Computed values

Calculations on an O interstitial defect in hexagonal Hf in No. 194 (lowest-energy site, O coordinated by 6 Hf) with r2SCAN meta-GGA yield a shortest O-Hf distance of 2.24 Å and a distance of O from the nearest ideal Hf site of 2.23 Å.